Simulation summary

When the (201) face of lead zirconium fluoride PbZrF6 [Cmme] is calculated with r²SCAN, the surface energy σ is 0.39 J m⁻².

When Fe7Co [Im-3m] is calculated with the RPA on formation and cohesion (on r2SCAN's orbitals) (remark: from ferromagnetic hcp Co), the formation energy from exact exchange plus RPA correlation (EXX+RPA) is -0.061 eV per atom.

When Li2MgGeO4 [Pmn21] is calculated with r²SCAN, the volume per atom is 10.7 Å3/atom.

When CaMgAsF [P4/nmm] is calculated with diffusion Monte Carlo on cohesion (with LDA's fixed nodes), the atomisation energy per atom calculated with diffusion QMC is 4.01 eV per atom.